First-principles data

compound  space group  system  theory  vacuum work function [eV]
lanthanum yttrium telluride LaY5Te4  No. 166  (10-14) face  r2SCAN+rVV10  3.0
Hf2B2C  P63/mmc  (10-13) surface  r²SCAN  4.4
Sc4AsSe3  P-3m1  (10-10) surface  PBEsol  3.6
(1 1 6)-oriented intermetallic Fe2Co surface  No. 139  -  r²SCAN  4.1
manganese nickel arsenide MnNiAs  No. 62  (2 1 0) face  r²SCAN  4.4
niobium nickel selenide Nb2NiSe6  No. 164  (0001) face  r2SCAN+rVV10  5.6
(1 0 1)-oriented intermetallic Ho2Al surface  No. 62  -  r²SCAN  3.4
(1 0 3)-oriented Y4BiO4Te surface  No. 123  -  r²SCAN  3.3
yttrium gallium hydride YGaH2  No. 63  (1 0 0) face  r2SCAN+rVV10  3.4
(1 0 0)-oriented Po5Te4I surface  No. 12  -  r2SCAN+rVV10  4.9
calcium silver silicide CaAg2Si2  No. 129  (1 1 2) face  r²SCAN  4.2
(3 0 1)-oriented intermetallic Mg2Ga4Sn surface  No. 139  -  r²SCAN  4.1
aluminum silicide Al3Si2  No. 51  (0 1 3) face  r²SCAN  4.5
actinium carbide Ac3C4  No. 65  (0 2 1) face  r²SCAN  2.4
(0 0 1)-oriented intermetallic ScPtZn surface  No. 63  -  r²SCAN  4.0
MoRuB4  Pmmn  (012) surface  r²SCAN  4.9
(1 1 1)-oriented intermetallic LiPd2Ga surface  No. 123  -  r²SCAN  4.3
(0 0 1)-oriented intermetallic CaPt2Be2 surface  No. 139  -  r²SCAN  1.9
MgRuN2  Pna21  (320) surface  r²SCAN  4.0
(1 1 1)-oriented ordered ScGa0.5Al2.5 surface  No. 123  -  r2SCAN+rVV10  4.1
copper silicide Cu3Si  No. 59  (0 1 0) face  r²SCAN  4.9
ReB3  P-3m1  (10-10) surface  r²SCAN  5.3
(1 1 -3)-oriented Y2CS surface  No. 12  -  r²SCAN  2.7
Tb3Au5Zn6  Immm  (012) surface  r²SCAN  3.9